Calculated properties

formula & method & remark & electron barrier [eV] & hole barrier [eV] \\
\hline
SnO(001) (P4/nmm) covered by Ti$_5$Al$_2$C$_3$(0001) (R$\bar{3}$m) & r2SCAN+rVV10 with HSE06 band edges & this method failed a lab check: a barrier's change between two metals on one substrate & -0.143 & 0.385 \\
Mg on InAs(001) & r2SCAN with HSE06 band edges & this method failed a lab check: a barrier's change between two contacts on one III–V crystal; this method failed a lab check: a barrier's change between two nitrides or other such compounds on Si or Ge & -0.723 & 0.973 \\
BP(001)–Al interface & r2SCAN with HSE06 band edges & this method failed a lab check: a barrier's change between two contacts on one III–V crystal; this method failed a lab check: a barrier's change between two nitrides or other such compounds on Si or Ge & 0.854 & 1.09 \\
GeSe monolayer supported on ZrN(100) & r2SCAN+rVV10 with HSE06 band edges & this method failed a lab check: a barrier's change between two contacts, against spectra & 0.199 & 1.67 \\